DFT results

| Formula | System | Theory | Remark | Result |
|---|---|---|---|---|
| N-for-Te substitution in a freestanding 2H-phase MoTe₂ monolayer | - | r²SCAN+rVV10 | not checked against measurements | formation energy of the neutral defect relative to gas-phase N₂ and solid Te 0.81 eV |
| 4H-silicon carbide | magnesium replacing silicon, 4H polytype, charge 0, spin 1, on the quasi-cubic site of Si, about Cs symmetry, nucleus: C with 3 Si at 1.85 to 1.86 Å and 1 Mg at 2.15 Å, with the most spin | r²SCAN on HSE06 geometries | - | Voronoi spin population of the atom 0.459 electrons |
| silanol-terminated SiO₂ (α-cristobalite, (101) face) with 4.9 single ≡Si–OH sites per nm² | N atom (in C4H12NSi; bonded to H, C and Si; accepting an H bond from O, donating an H bond to O) of the adsorbed product of the step O-H* + SiH2(NHtBu)2 → O-SiH2(NHtBu)* + tBuNH2, coverage 0.61 × 10¹⁴ cm⁻² | PBEsol ΔSCF on r²SCAN+rVV10 geometries | not checked against measurements; the product may have lower forms | core-level N 1s binding-energy shift (relative to N bonded to H, C and Si in gaseous SiH2(NHtBu)2) 0.49 eV |
| anti-NiAs-type niobium nitride | r2SCAN-relaxed structure | DFT-HSE06 | - | vF (Fermi-surface average) 5.34 ×10⁵ m/s |